Computed values

NaScBi2O6 (space group R3), +3% (0001) biaxial strain, out-of-plane dimension fixed / HSE06 / theoretical direct band gap: 1.525 eV
ZrIr2Pd (space group P4/mmm) / PBEsol+DMFT / largest long-lived d-shell local moment in the paramagnetic state: 0.028 Bohr magnetons / largest instantaneous d-shell moment m_inst: 0.855 Bohr magnetons / quasi-particle mass in units of the bare band mass: 1.012
Nb2W (space group I4/mmm) / HISS / D(E) averaged from about 0.2 eV below to about 0.2 eV above E_F: 0.848 states/eV per atom / avg. Fermi velocity v_F: 5.727 10⁵ m/s
TiNb2Si2C5 (space group P3m1), same cell size and shape as ZrNb2Si2C5 / HSE06 / D(E) averaged from about 0.2 eV below to about 0.2 eV above E_F: 0.328 states/eV per atom